Computed values

hexagonal ordered Hg0.5Zn0.5S0.5Te0.5 in P63mc, arsenic atom occupying a tellurium lattice site, on 1 of 8 sublattice sites by AM05 (remark: doubtful: it includes the strain energy of another functional's geometry) -> substitution energy 1.12 eV
Pt3Al in I4/mcm, Pb substituting for Al, 1 in 8 by LAK (remark: doubtful: it includes the strain energy of another functional's geometry) -> substitution energy 3.20 eV
tetragonal BBaIr2P in I4mm, carbon atom occupying a boron lattice site, on 1 of 5 sublattice sites by PET-OMAD-S (machine-learned potential) -> substitution energy 1.90 eV
chalcopyrite AgGaS2 in I-42d, Ge substituting for Ag, 1 in 8 by DFT-r2SCAN -> substitution energy 2.48 eV
monoclinic Bi3SbSe3 in P21/m, arsenic atom occupying a bismuth lattice site (next to 1 Sb and 5 Se), on 1 of 12 sublattice sites by DFT-PBEsol -> substitution energy 0.73 eV
hexagonal perovskite Ba5O15Ta4, phosphorus atom occupying an oxygen lattice site (site 1 of 3), on 1 of 15 sublattice sites by DFT-PBEsol -> substitution energy 6.83 eV
W4STe7 in P1, Ta substituting for W (site 1 of 4), 1 in 8 by rVV10 (remark: doubtful: it relaxed to a cell whose proportions differ from the given one's by over 8%) -> substitution energy -0.88 eV
Cr3Si-type Nb3Rh, hafnium atom occupying a niobium lattice site, on 1 of 24 sublattice sites by DFT-r2SCAN -> substitution energy -0.18 eV
gamma2-Al8Mn5, cobalt atom occupying a manganese lattice site (next to 6 Al and 6 Mn), on 1 of 10 sublattice sites by r2SCAN+rVV10 (remark: doubtful: it includes the strain energy of another functional's geometry) -> substitution energy -0.20 eV
1T-vanadium disulfide, tantalum atom occupying a vanadium lattice site, on 1 of 9 sublattice sites by DFT (LDA) (remark: doubtful: it includes the strain energy of another functional's geometry) -> substitution energy -0.30 eV
LaRu2Ga3 in P6/mmm, Si substituting for Ga, 1 in 18 by DFT-r2SCAN -> substitution energy -0.26 eV
triclinic ordered MgPb2S1.5Se1.5 in P1, antimony atom occupying a sulfur lattice site (site 2 of 3), on 1 of 6 sublattice sites by AM05 (remark: doubtful: it includes the strain energy of another functional's geometry) -> substitution energy 2.00 eV
monoclinic Ta2AgCuAl2 intermetallic in Pm, niobium atom occupying a tantalum lattice site (next to 2 Ag, 7 Al, 3 Cu and 4 Ta), on 1 of 12 sublattice sites by MACE-MPA-0 (machine-learned potential) -> substitution energy -0.22 eV
α-PbO2 in Pbcn, F substituting for O, 1 in 16 by DFT-r2SCAN -> substitution energy -2.12 eV
trigonal Pt2Al3 intermetallic in P-3m1, zirconium atom occupying a platinum lattice site, on 1 of 18 sublattice sites by r2SCAN+SOC (remark: doubtful: it includes the strain energy of another functional's geometry) -> substitution energy 4.70 eV
CaAl2B2O7 in R32, Ga substituting for Al, 1 in 8 by DFT (LDA) (remark: doubtful: it includes the strain energy of another functional's geometry) -> substitution energy 3.18 eV
fluorite-type In2Pt, tungsten atom occupying a platinum lattice site, on 1 of 8 sublattice sites by DFT (LDA) (remark: doubtful: it includes the strain energy of another functional's geometry) -> substitution energy 4.35 eV
monoclinic CsF6HPt in C2, antimony atom occupying a platinum lattice site, on 1 of 4 sublattice sites by DFT (LDA) (remark: doubtful: it includes the strain energy of another functional's geometry) -> substitution energy -3.46 eV
Al6NAsSb4 in C2, Bi substituting for Sb (site 1 of 4), 1 in 16 by DFT-PBEsol -> substitution energy 0.64 eV
monoclinic C4Hf5N in C2/m, titanium atom occupying a hafnium lattice site (site 1 of 3), on 1 of 15 sublattice sites by DFT-PBEsol -> substitution energy 0.55 eV
monoclinic La3Pd4Zn4 intermetallic in C2/m, germanium atom occupying a zinc lattice site, on 1 of 12 sublattice sites by PET-OMat-S (machine-learned potential) -> substitution energy -0.36 eV
monoclinic ordered GeSe0.25Te0.75 in Pm, antimony atom occupying a selenium lattice site, on 1 of 4 sublattice sites by DFT-r2SCAN -> substitution energy 0.86 eV
Ba3LaTa2O9 in P-3m1, Nb substituting for Ta, 1 in 6 by DFT-PBEsol -> substitution energy 0.34 eV
rhombohedral Ca2LaFeO6 (calcium lanthanum iron oxide) in R-3, cobalt atom occupying an iron lattice site, on 1 of 4 sublattice sites by r2SCAN+rVV10 (remark: not the ground state) -> substitution energy 1.95 eV
cubic TaCo2Al intermetallic in Fm-3m, indium atom occupying a tantalum lattice site, on 1 of 8 sublattice sites by r2SCAN+rVV10 -> substitution energy 1.64 eV
PdAu6 in P4/mmm, Cd substituting for Au (10-fold site), 1 in 24 by DFT-HSE06 -> substitution energy -0.85 eV
monoclinic As2BiLa4Se in P2/m, tungsten atom occupying a bismuth lattice site, on 1 of 4 sublattice sites by DFT-PBEsol -> substitution energy 6.03 eV
cubic CrMn2Co intermetallic in Fm-3m, nickel atom occupying a cobalt lattice site, on 1 of 8 sublattice sites by BEEF-vdW (remark: doubtful: it includes the strain energy of another functional's geometry) -> substitution energy 0.34 eV
BaTiO3 in P21/m, Y substituting for Ba, 1 in 6 by DFT-PBEsol -> substitution energy 0.23 eV
tetragonal Hf2GaAs3 (hafnium gallium arsenide) in P-4m2, aluminum atom occupying a gallium lattice site, on 1 of 8 sublattice sites by DFT-HSE06 (remark: doubtful: it includes the strain energy of another functional's geometry) -> substitution energy -0.09 eV
monoclinic Ba2CaTaO6 (barium calcium tantalum oxide) in C2/m, sodium atom occupying a calcium lattice site, on 1 of 4 sublattice sites by DFT-HSE06 (remark: doubtful: the cells may differ in a second way, such as a distortion that only some of them made, so their differences needn't come from the stated change) -> substitution energy 5.68 eV
hexagonal MoAl5 intermetallic in P6322, tungsten atom occupying an aluminum lattice site (site 3 of 3), on 1 of 30 sublattice sites by DFT-HSE06 -> substitution energy 1.48 eV